compound, space group, system, theory, remark, result
antiparallel bilayer CdCl2 sliding from AbC AcB to AbC BaC stacking, -, "site order: bottom to top, uppercase = anion", LDA, not checked against measurements, monolayer 2D elastic constant C11 33.3 N/m; monolayer 2D elastic constant C12 10.5 N/m
amorphous SiBCN with 8% H (modelled as Si28B24N54C8H10), -, "reaction B-N + CH3OH → B-OCH3 + H-N of one molecule with one B-N bond, at one 1.45 Å bond picked for a low transition state, with the attacked B bonded to 3 N, and the leaving N to 1 H and 2 B at angles of 104° and 118° to the bond, before the molecule comes", r²SCAN+rVV10, the glass is a bond-switching model, Bader charge on the attacked B atom 2.28 e; net Bader charge on the departing N -2.00 e
Ir(CH2CHCH2)3 on CH2CHCH2/Ir(111) at a precoverage of 3.1 CH2CHCH2/nm², -, 1.61 nm² of surface per periodic cell, optB88-vdW//rev-vdW-DF2, the same calculation in rev-vdW-DF2 missed its lab check on clean surfaces, "adsorption energy, with more negative values meaning stronger binding -0.89 eV; adsorption energy relative to that on the clean surface (positive = destabilized) 0.52 eV"
"SiO2(101) (α-cristobalite, single SiOH: 4.9 nm⁻²)", -, "N atom (in H3N2Ni; bonded to 2 H, N and Ni) of the adsorbed product of the step O-Ni(acac)* + N2H4 → O-Ni(NHNH2)* + Hacac (earlier: Ni(acac)2 binds at O-H and loses acac as Hacac), adsorbed at an areal density of 0.61/nm²", r²SCAN ΔSCF on r²SCAN+rVV10 geometries, "its lab check passed, but had no case like this; the product may have lower forms", "N 1s core-level binding energy (CLBE, from the surface's pre-adsorption vacuum level, aligned to one measured peak) 407.92 eV"
α-quartz GeO2, P3121, "Hf on Ge's site next to a vacancy of O, charge +1, spin 1/2, about C1 symmetry, nucleus: O with 2 Ge at 1.74 to 1.75 Å, 3.36 Å from the atom with the most spin", r²SCAN on HSE06 geometries, this charge is never the stable one; in a test radical the isotropic part was over 25% off the all-electron value, a_iso(¹⁷O) -7.83 MHz; electron–nuclear dipolar coupling constant T for ¹⁷O (A∥ = A_iso + 2T) -0.89 MHz
bare Pt(111) surface, -, "C atom (in C2H6N; bonded to 3 H and N; one of 2 alike) of the adsorbed product of the step Ti(NMe2)4 → Ti(NMe2)3* + NMe2*, adsorbed at an areal density of 0.94/nm²", RPBE ΔSCF on r²SCAN+rVV10 geometries, not checked against measurements; the program warned about the relaxation's electronic state; the product may have lower forms, "core-level C 1s binding-energy shift (relative to C bonded to 3 H and N in gaseous Ti(NMe2)4, a mean over 8 such atoms, after adding the adsorbate-free surface's work function) -0.22 eV"
MFM capacitor of tetragonal (P4mm) KNbO3 (001) with its TiN(001) top and bottom electrodes shorted, -, "17 cation planes thick, ending in KO, rock-salt TiN strained to fit the film, started as one domain, polarity named as it started, at the interface that the polarization points away from", r²SCAN+rVV10, "not checked against measurements; the electrode is strained by up to 6.0%; the film split into two opposed domains, so its polarization and field are only means", areal density of contacts between oxygen in the film and titanium in the electrode 6.3 per nm²; shortest distance from a film oxygen atom to an electrode titanium atom 1.76 Å; mean contact distance d(O_film–Ti_electrode) 1.76 Å; areal density of contacts between potassium in the film and titanium in the electrode 31.7 per nm²; shortest distance from a film potassium atom to an electrode titanium atom 3.03 Å; mean contact distance d(K_film–Ti_electrode) 3.43 Å
InGaAs2, -, "primary knock-on indium atom, CuAu-ordered zinc blende, PKA bonded to 4 As, 144-atom supercell, 0 K, recoil ≈3° off [001], 50° from the nearest bond direction, impact parameter 2.0 Å to the As atom 1.7 Å ahead, single trajectory at E_PKA = 18.8 eV", r²SCAN molecular dynamics, -, E_kin of the PKA at 838.92 fs 0.18 eV; E_kin of the PKA at 1251.42 fs 0.07 eV